Computed values

polar orthorhombic (Pca21) ZrO$_2$ with Ti on 12.5% of the cation sites, at zero stress, one Zr$_{28}$Ti$_4$O$_{64}$ SQS realization, spatially uniform switching, roles of polar and spacer layers exchanged; r2SCAN (remark: not checked against measurements; another path to the same state is lower); energy barrier for polarization reversal 31.8 meV per formula unit
polar orthorhombic (Pca2_1) ZrO$_2$, Ge on 6.25% of cation sites, dopants filling adjacent cation planes in turn, planes normal to the polar phase's c axis, homogeneous switching, Pca2_1 → Pbcm → Pca2_1 with O crossing the cation planes, stress-free Zr$_{30}$Ge$_2$O$_{64}$ cell; LDA (remark: not checked against measurements); energy barrier for polarization reversal 138.4 meV per formula unit; ΔE between final and initial polarization states, E$_{final}$ − E$_{initial}$, with dopants kept on their original sites 0.0 meV per formula unit; P$_s$ along c (ΔP/2) 75.3 μC/cm²
polar Pca2₁ HfO$_2$ with cation-site La and anion-site F fractions of 3.12% and 1.56% respectively, zero stress, single Hf$_{31}$LaO$_{63}$F SQS, homogeneous polarization switching via the tetragonal phase; LDA (remark: not checked against measurements; the tetragonal structure is distorted); energy barrier for polarization reversal 77.9 meV per formula unit; ΔE between final and initial polarization states, E$_{final}$ − E$_{initial}$, with dopants kept on their original sites 9.1 meV per formula unit; P$_s$ along c (ΔP/2) 54.9 μC/cm²
oxygen-doped wurtzite Ga$_{0.75}$Sc$_{0.25}$N (12.5% of the anion sites) with 4.17% compensating cation vacancies, no applied stress, one quasirandom Ga$_{34}$Sc$_{12}$N$_{42}$O$_6$ supercell, single-domain homogeneous reversal by way of the h-BN-type structure; HSE06 on r2SCAN+rVV10 geometries (remark: not checked against measurements); energy barrier for polarization reversal 248.3 meV per formula unit